We ran a collision-limit estimate on ωB97M-V//PBE0-D3(BJ) on the gas-phase reaction Si(nPr)(OMe)3 → Si(nPr)(OMe)2 + OMe (remark: not checked against measurements) and found that its upper bound on log10(k∞/s⁻¹) at 200 °C is -36.9, its upper bound on log10(k∞/s⁻¹) at 300 °C is -27.1 and its upper bound on log10(k∞/s⁻¹) at 400 °C is -20.2.

We ran a collision-limit estimate on ωB97M(2)//PBE0-D3(BJ) on the gas-phase reaction HfF4(OH2) → HfF4 + H2O (remark: not checked against measurements) and found that its upper bound on log10(k∞/s⁻¹) at 200 °C is 8.1, its upper bound on log10(k∞/s⁻¹) at 300 °C is 9.5 and its upper bound on log10(k∞/s⁻¹) at 400 °C is 10.4.

When the gas-phase reaction V(vinyl)4 → V(vinyl)3 + vinyl is calculated with a collision-limit estimate on ωB97M-V//PBE0-D3(BJ) (remark: not checked against measurements), the upper bound on log10(k∞/s⁻¹) at 200 °C is -3.3, the upper bound on log10(k∞/s⁻¹) at 300 °C is 0.6 and the upper bound on log10(k∞/s⁻¹) at 400 °C is 3.3.

When the gas-phase reaction Re(CF3)(CO)5 → Re(CF3)(CO)4 + CO is calculated with a collision-limit estimate on ωB97M(2)//PBE0-D3(BJ) (remark: not checked against measurements), the upper bound on log10(k∞/s⁻¹) at 200 °C is -1.9, the upper bound on log10(k∞/s⁻¹) at 300 °C is 1.5 and the upper bound on log10(k∞/s⁻¹) at 400 °C is 3.9.

We ran a collision-limit estimate on ωB97M(2)//PBE0-D3(BJ) on the gas-phase reaction Rh(acnac)3 → Rh(acnac)2 + acnac (acnac: 4-methylamino-3-penten-2-onato) (remark: not checked against measurements) and found that its upper bound on log10(k∞/s⁻¹) at 200 °C is -11.8, its upper bound on log10(k∞/s⁻¹) at 300 °C is -5.9 and its upper bound on log10(k∞/s⁻¹) at 400 °C is -1.7.

When the gas-phase reaction GeMe3(nPr) → GeMe3 + nPr is calculated with a collision-limit estimate on r2SCAN-D4//PBE0-D3(BJ) (remark: not checked against measurements), the upper bound on log10(k∞/s⁻¹) at 200 °C is -12.6, the upper bound on log10(k∞/s⁻¹) at 300 °C is -6.9 and the upper bound on log10(k∞/s⁻¹) at 400 °C is -2.9.

We ran a collision-limit estimate on ωB97M-V//PBE0-D3(BJ) on the gas-phase reaction NiMe2(tmeda) → NiMe2 + tmeda (tmeda: tetramethylethylenediamine) (remark: not checked against measurements; unsure, as CCSD(T) disagrees; a ground state's spin is unsure) and found that its upper bound on log10(k∞/s⁻¹) at 200 °C is 2.3, its upper bound on log10(k∞/s⁻¹) at 300 °C is 5.6 and its upper bound on log10(k∞/s⁻¹) at 400 °C is 7.8.

When the gas-phase reaction TaF3Cl2 → TaF2Cl2 + F is calculated with a collision-limit estimate on PBE0-D3(BJ) (remark: not checked against measurements), the upper bound on log10(k∞/s⁻¹) at 200 °C is -41.8, the upper bound on log10(k∞/s⁻¹) at 300 °C is -31.4 and the upper bound on log10(k∞/s⁻¹) at 400 °C is -24.2.

We ran a collision-limit estimate on r2SCAN-D4//PBE0-D3(BJ) on the gas-phase reaction [GaCl2(NEtMe)]2 → 2 GaCl2(NEtMe) (remark: not checked against measurements) and found that its upper bound on log10(k∞/s⁻¹) at 200 °C is -4.3, its upper bound on log10(k∞/s⁻¹) at 300 °C is 0.1 and its upper bound on log10(k∞/s⁻¹) at 400 °C is 3.3.

When the gas-phase reaction In(SiMe3)3 → In(SiMe3)2 + SiMe3 is calculated with a collision-limit estimate on ωB97M-V//PBE0-D3(BJ) (remark: not checked against measurements), the upper bound on log10(k∞/s⁻¹) at 200 °C is -9.1, the upper bound on log10(k∞/s⁻¹) at 300 °C is -4.1 and the upper bound on log10(k∞/s⁻¹) at 400 °C is -0.6.

We ran a collision-limit estimate on ωB97M-V//PBE0-D3(BJ) on the gas-phase reaction SiMe3(GeH3) → SiMe3 + GeH3 (remark: not checked against measurements) and found that its upper bound on log10(k∞/s⁻¹) at 200 °C is -16.5, its upper bound on log10(k∞/s⁻¹) at 300 °C is -10.5 and its upper bound on log10(k∞/s⁻¹) at 400 °C is -6.2.

When the gas-phase reaction Pt(acac)2 → Pt(acac) + acac (acac: acetylacetonato) is calculated with a collision-limit estimate on ωB97M-V//PBE0-D3(BJ) (remark: not checked against measurements), the upper bound on log10(k∞/s⁻¹) at 200 °C is -27.3, the upper bound on log10(k∞/s⁻¹) at 300 °C is -18.6 and the upper bound on log10(k∞/s⁻¹) at 400 °C is -12.5.

When the gas-phase reaction Ni(CO)3(thf) → Ni(CO)3 + THF (thf: tetrahydrofuran) is calculated with a collision-limit estimate on r2SCAN-D4//PBE0-D3(BJ) (remark: not checked against measurements; at the collision or kT/h limit), the upper bound on log10(k∞/s⁻¹) at 400 °C is 13.1.

When the gas-phase reaction Ti(MeCp)(OMe)3 → Ti(MeCp)(OMe)2 + OMe is calculated with a collision-limit estimate on PBE0-D3(BJ) (remark: not checked against measurements), the upper bound on log10(k∞/s⁻¹) at 200 °C is -17.0, the upper bound on log10(k∞/s⁻¹) at 300 °C is -10.6 and the upper bound on log10(k∞/s⁻¹) at 400 °C is -6.1.

When the gas-phase reaction Ta(NtBu)(NH2)3 → Ta(NtBu)(NH2)2 + NH2 is calculated with a collision-limit estimate on CCSD(T)//PBE0-D3(BJ) (remark: not checked against measurements), the upper bound on log10(k∞/s⁻¹) at 200 °C is -27.7, the upper bound on log10(k∞/s⁻¹) at 300 °C is -19.7 and the upper bound on log10(k∞/s⁻¹) at 400 °C is -14.0.

We ran a collision-limit estimate on PBE0-D3(BJ) on the gas-phase reaction HfEt2 → HfEt + Et (remark: not checked against measurements) and found that its upper bound on log10(k∞/s⁻¹) at 200 °C is -11.3, its upper bound on log10(k∞/s⁻¹) at 300 °C is -6.0 and its upper bound on log10(k∞/s⁻¹) at 400 °C is -2.3.

When the gas-phase reaction La(iPr-fmd)3 → La(iPr-fmd)2 + iPr-fmd (iPr-fmd: N,N'-diisopropylformamidinato) is calculated with a collision-limit estimate on ωB97M-V//PBE0-D3(BJ) (remark: not checked against measurements), the upper bound on log10(k∞/s⁻¹) at 200 °C is -32.6, the upper bound on log10(k∞/s⁻¹) at 300 °C is -23.0 and the upper bound on log10(k∞/s⁻¹) at 400 °C is -16.2.

When the gas-phase reaction Zr(NMe2)3(Me-amd) → Zr(NMe2)3 + Me-amd (Me-amd: N,N'-dimethylacetamidinato) is calculated with a collision-limit estimate on ωB97M(2)//PBE0-D3(BJ) (remark: not checked against measurements), the upper bound on log10(k∞/s⁻¹) at 200 °C is -30.2, the upper bound on log10(k∞/s⁻¹) at 300 °C is -21.5 and the upper bound on log10(k∞/s⁻¹) at 400 °C is -15.3.

We ran a collision-limit estimate on CCSD(T)//PBE0-D3(BJ) on the gas-phase reaction Ir(allyl)(chd) → Ir(allyl) + chd (chd: 1,3-cyclohexadiene) (remark: not checked against measurements) and found that its upper bound on log10(k∞/s⁻¹) at 200 °C is -15.0, its upper bound on log10(k∞/s⁻¹) at 300 °C is -9.0 and its upper bound on log10(k∞/s⁻¹) at 400 °C is -4.8.

We ran a collision-limit estimate on r2SCAN-D4//PBE0-D3(BJ) on the gas-phase reaction CdCl → Cd + Cl (remark: not checked against measurements) and found that its upper bound on log10(k∞/s⁻¹) at 200 °C is -9.3, its upper bound on log10(k∞/s⁻¹) at 300 °C is -5.2 and its upper bound on log10(k∞/s⁻¹) at 400 °C is -2.4.

When the gas-phase reaction HfCl4(NH3) → HfCl4 + NH3 is calculated with a collision-limit estimate on ωB97M(2)//PBE0-D3(BJ) (remark: not checked against measurements), the upper bound on log10(k∞/s⁻¹) at 200 °C is 6.3, the upper bound on log10(k∞/s⁻¹) at 300 °C is 8.1 and the upper bound on log10(k∞/s⁻¹) at 400 °C is 9.4.

We ran a collision-limit estimate on ωB97M(2)//PBE0-D3(BJ) on the gas-phase reaction Ru(hfac)2(CO)2 → Ru(hfac)(CO)2 + hfac (hfac: hexafluoroacetylacetonato) (remark: not checked against measurements) and found that its upper bound on log10(k∞/s⁻¹) at 200 °C is -17.7, its upper bound on log10(k∞/s⁻¹) at 300 °C is -10.7 and its upper bound on log10(k∞/s⁻¹) at 400 °C is -5.8.

We ran a collision-limit estimate on ωB97M(2)//PBE0-D3(BJ) on the gas-phase reaction [Hf(vinyl)4]2 → 2 Hf(vinyl)4 (remark: not checked against measurements) and found that its upper bound on log10(k∞/s⁻¹) at 200 °C is 12.7.

When the gas-phase reaction P(NiPr2)3 → P(NiPr2)2 + NiPr2 is calculated with a collision-limit estimate on ωB97M-V//PBE0-D3(BJ) (remark: not checked against measurements), the upper bound on log10(k∞/s⁻¹) at 200 °C is -5.5, the upper bound on log10(k∞/s⁻¹) at 300 °C is -0.7 and the upper bound on log10(k∞/s⁻¹) at 400 °C is 2.7.